compound & system & theory & remark & thermodynamically stable charge state at E_F = E_VBM of orthorhombic HfO2 [e] & lowest-energy charge state with the Fermi level at the conduction-band minimum of orthorhombic HfO2 [e] \\
\hline
interstitial-type H defect near the interface of an orthorhombic HfO2(100) layer on non-crystalline SiO2 & 1.9 Å into the amorphous SiO2 from interface 1, bonded to 1 O at charge +1, bonded to 1 Si at charge -1 & HISS & one site in one model; shallow levels aren't counted; its depth differs with its charge & 1 & -1 \\